Simulation summary

Nb2ScSi2 (221) surface (space group P4/mbm); r²SCAN; surface energy: 2.30 J/m²